Calculated properties

With PBEsol, we obtain for VB3 (R-3m) a density of states within about 0.2 eV of the Fermi level of 0.164 states/eV per atom.
Calculations on rhombohedral Ba₂Pd₆GaAs (R3̄m, No. 166) (-1% axial strain in the [0001] direction) with r2SCAN (remark: doubtful: the average over energy may be far from the value at the Fermi level itself, and can even change the other way) yield a density of states within about 0.2 eV of the Fermi level of 0.283 states/eV per atom.
Calculations on cubic NiAu (Pm3̄m, No. 221) with WC yield a density of states within about 0.2 eV of the Fermi level of 1.402 states/eV per atom and a mean Fermi velocity of 2.265 10⁵ m/s.
With LDA, we obtain for Fe3GaIn2 (P4/mmm) (remark: doubtful: it relaxed to a cell whose proportions differ from the given one's by over 8%) a density of states within about 0.2 eV of the Fermi level of 1.226 states/eV per atom, a spin polarisation near the Fermi level of -61.89 %, a shear modulus (Hill average) of 59.06 GPa, a Young's modulus (Hill average) of 155.8 GPa, an elastic constant C11 of 202.3 GPa and an elastic constant C12 of 121.4 GPa.
With PBEsol, we obtain for Hf₂AlC MAX phase (P6₃/mmc, No. 194) a density of states within about 0.2 eV of the Fermi level of 0.282 states/eV per atom, a shear modulus (Hill average) of 111.0 GPa, a Young's modulus (Hill average) of 264.9 GPa, an elastic constant C11 of 303.9 GPa, an elastic constant C12 of 68.96 GPa and an elastic constant C13 of 70.59 GPa.
Calculations on rhombohedral Al₅NAs₂Sb₂ (R3m, No. 160) (constrained to the Ga₅NAs₂Sb₂ lattice) with HSE06 yield a density of states within about 0.2 eV of the Fermi level of 0.065 states/eV per atom.
Calculations on tetragonal Ta₅CuAl₄ (P4/mmm, No. 123) with LDA yield a density of states within about 0.2 eV of the Fermi level of 0.509 states/eV per atom.
Calculations on trigonal Fe₃Al₂Ge (P3̄m1, No. 164) (constrained to the Fe₃Al₂Si lattice) with r2SCAN yield a density of states within about 0.2 eV of the Fermi level of 0.766 states/eV per atom.
With WC, we obtain for orthorhombic ZnCu₂O₃ (Cmmm, No. 65) a density of states within about 0.2 eV of the Fermi level of 0.359 states/eV per atom.
Calculations on AlBiS (Cmc21) (-2% biaxial strain in the (001) plane) with SOGGA yield a density of states within about 0.2 eV of the Fermi level of 0.125 states/eV per atom and a mean in-plane stress, positive in tension of -2.080 GPa.
Calculations on tetragonal LaIr₂Zn₂ (I4/mmm, No. 139) with BLYP yield a density of states within about 0.2 eV of the Fermi level of 0.423 states/eV per atom.
With PBEsol, we obtain for Gd2Rh3Al (R-3m) (at 7.5 GPa) a density of states within about 0.2 eV of the Fermi level of 0.445 states/eV per atom, a spin polarisation near the Fermi level of -1.46 % and a largest spin moment on one atom of 6.801 μB.
With r2SCAN+D3(BJ), we obtain for hexagonal zirconium(IV) telluride (ZrTe₂) (P6₃mc, No. 186) (+2.4% axial strain in the [112̄0] direction) a density of states within about 0.2 eV of the Fermi level of 0.229 states/eV per atom, an energy relative to the unstrained cell of 3.725 meV/atom and a uniaxial stress, positive in tension of 1.598 GPa.
Calculations on orthorhombic Nb₃BC₃ (Imm2, No. 44) with r2SCAN+SOC yield a density of states within about 0.2 eV of the Fermi level of 0.356 states/eV per atom.
With PBEsol, we obtain for trigonal Nb₃MoN₂ (P3m1, No. 156) a density of states within about 0.2 eV of the Fermi level of 0.490 states/eV per atom, a shear modulus (Hill average) of 120.3 GPa, a Young's modulus (Hill average) of 312.4 GPa, an elastic constant C11 of 434.3 GPa, an elastic constant C12 of 129.4 GPa and an elastic constant C13 of 192.3 GPa.
With PBEsol, we obtain for tetragonal NiPd₂Fe (P4/mmm, No. 123) ((001) biaxial strain, ε = +1%) a density of states within about 0.2 eV of the Fermi level of 0.848 states/eV per atom, a mean Fermi velocity of 2.786 10⁵ m/s, a spin polarisation near the Fermi level of -65.79 %, a largest spin moment on one atom of 3.152 μB, a magnetocrystalline anisotropy (positive for an easy axis) of -0.051 meV/atom and a magnetocrystalline anisotropy per volume (positive for an easy axis) of -0.629 MJ/m³.